DFT results

| Crystal | Symmetry | Method | Atomic volume [Å^3/atom] |
|---|---|---|---|
| rhombohedral MgPt$_{4}$CuAl$_{2}$ | R$\bar{3}$m, rhombohedral | r2SCAN meta-GGA | 14.3 |